Calculated properties

1. TaRuFeAl (110) surface (No. 216), 12.7 Å film: r2SCAN+rVV10 (remark: doubtful: the cells may be in different spin or electronic states, so their differences needn't come from the stated change) surface energy 3.3 J m⁻²
2. BaNiGe2 (11-20) surface (No. 166), 6.1 Å film: PBEsol surface energy 0.8 J m⁻²